Crystal, Space group, Case, Method, Remark, Result
Bi2FeAlO6, R3, +1.2% uniaxial strain along [1-100], HSE06, not the ground state, largest spin moment on one atom 4.195 μB
La3Re2O10, C2/m, -2.25% (001) biaxial strain, PBE, -, net moment 0.05 μB/atom
B5AlN6, R3, +2% uniaxial strain parallel to [0001], HSE06@PBE, -, calculated band gap 6.60 eV
Sc2Hf3C4P, R3m, -, PBE, doubtful: it includes the strain energy of another functional's geometry, energy of formation -0.91 eV/atom